When C15H14ClN5O4 (C2/c) is calculated with r2SCAN+rVV10 shifted to the HSE06 gap, the principal refractive index at 589 nm (axis inclined 37° to c) is 1.55, the 589 nm refractive index along an indicatrix axis inclined at 19° to a is 2.09 and the b-axis refractive index at 589 nm is 2.15. We ran r2SCAN+U shifted to the HSE06 gap on MnSn3(PO4)4 (Pm) and found that its 589 nm refractive index along an indicatrix axis inclined at 37° to a is 1.81, its principal refractive index at 589 nm (axis inclined 37° to c) is 1.83 and its b-axis refractive index at 589 nm is 1.86. We ran r2SCAN+U shifted to the HSE06 gap on Li2FeP2O7 (P2_1) and found that its refractive index n for 589 nm light polarised almost normal to the a–b plane is 1.61, its 589 nm refractive index along an indicatrix axis inclined at 6° to a is 1.62 and its b-axis refractive index at 589 nm is 1.63. When C19H16N2O2S (P-1) is calculated with r2SCAN+rVV10 shifted to the HSE06 gap, the 589 nm refractive index along an indicatrix axis inclined at 26° to a is 1.57, the principal refractive index at 589 nm (33° from b) is 2.09 and the principal refractive index at 589 nm (axis inclined 20° to c) is 2.28. When ordered CdTe0.25Se0.5S0.25 (I-42m) is calculated with r2SCAN+rVV10 shifted to the HSE06 gap, the refractive index perpendicular to the c axis at 589 nm is 2.74 and the refractive index along the c axis at 589 nm is 2.73. When ordered W0.5Mo0.5Se1.5S0.5 (P-6m2) is calculated with r2SCAN+rVV10 shifted to the HSE06 gap, the refractive index perpendicular to the c axis at 589 nm is 4.86 and the refractive index along the c axis at 589 nm is 3.31. When AgPdF6 (Cc) is calculated with r2SCAN shifted to the HSE06 gap, the 589 nm refractive index along an indicatrix axis inclined at 12° to a is 2.24, the b-axis refractive index at 589 nm is 2.27 and the principal refractive index at 589 nm (axis inclined 14° to c) is 2.36. When Rb3InOS2 (C2/m) is calculated with r2SCAN+rVV10 shifted to the HSE06 gap, the principal refractive index at 589 nm (axis inclined 38° to c) is 1.85, the 589 nm refractive index along an indicatrix axis inclined at 47° to a is 1.94 and the b-axis refractive index at 589 nm is 1.98. We ran r2SCAN shifted to the HSE06 gap on Al10Si2O19 (Pm) and found that its 589 nm refractive index along an indicatrix axis inclined at 10° to a is 1.60, its refractive index n for 589 nm light polarised almost normal to the a–b plane is 1.61 and its b-axis refractive index at 589 nm is 1.62. We ran r2SCAN+rVV10 shifted to the HSE06 gap on Rb3Ce2US6 (C2/m) and found that its principal refractive index at 589 nm (34° from b) is 1.94, its 589 nm refractive index along an indicatrix axis inclined at 33° to a is 2.07 and its refractive index n for 589 nm light polarised almost normal to the a–b plane is 2.12. When Na2PbTeO6 (Pnn2) is calculated with r2SCAN shifted to the HSE06 gap, the a-axis refractive index at 589 nm is 2.05, the b-axis refractive index at 589 nm is 1.99 and the refractive index along the c axis at 589 nm is 2.00. When KNbSe2 (P63/mmc) is calculated with r2SCAN shifted to the HSE06 gap, the refractive index perpendicular to the c axis at 589 nm is 4.29 and the refractive index along the c axis at 589 nm is 2.62. When Y2SnF8 (C2/m) is calculated with r2SCAN shifted to the HSE06 gap, the principal refractive index at 589 nm (axis inclined 27° to c) is 1.69, the 589 nm refractive index along an indicatrix axis inclined at 15° to a is 1.71 and the b-axis refractive index at 589 nm is 1.72. We ran r2SCAN+U shifted to the HSE06 gap on CoAuF5 (C2/c) and found that its refractive index n for 589 nm light polarised almost normal to the a–b plane is 1.65, its b-axis refractive index at 589 nm is 2.50 and its 589 nm refractive index along an indicatrix axis inclined at 6° to a is 2.66. We ran r2SCAN shifted to the HSE06 gap on LiTlMgF6 (P4_2nm) and found that its refractive index perpendicular to the c axis at 589 nm is 1.52 and its refractive index along the c axis at 589 nm is 1.56. We ran r2SCAN+U+rVV10 shifted to the HSE06 gap on ScCrCl6 (C2) and found that its n(589 nm, E ⊥ ab) is 1.91, its a-axis refractive index at 589 nm is 1.98 and its b-axis refractive index at 589 nm is 1.98.